Computed values

one N atom replacing one O atom in a-InGaZnO4, parent site O, CN = 4: Ga (1.83 Å), In (2.11, 2.18, 2.27 Å) by r2SCAN (remark: a learned potential made the glass; not checked against measurements, and a related check on crystals missed; the RPA puts such levels lower in energy; one site in one model) → E_CBM - E(1+/1-) 0.72 eV